- orthorhombic ordered Mg₀.₂₅Cd₀.₅Zn₀.₁₂₅Hg₀.₁₂₅Te (Imm2, No. 44), biaxially strained by +2% in the (001) plane: PBE atomic volume 35.4 Å³ per atom
- hexagonal ordered Sn₀.₅Si₀.₅C (P6₃mc, No. 186), -1.5% uniaxial deformation along [0001], cell otherwise fixed: PBE average nearest-neighbor distance 1.954 Å, minimum first-shell distance around C 1.853 Å, first-shell C bond distance (max.) 2.190 Å
- CuPt-ordered GaP₀.₅As₀.₅: PET-OMat-S (machine-learned potential) atomic volume 22.3 Å³ per atom
- rhombohedral ordered Ta₀.₄Nb₀.₆N (R3̄m, No. 166), at 5 GPa: r²SCAN ΔV/V_0 -1.482 %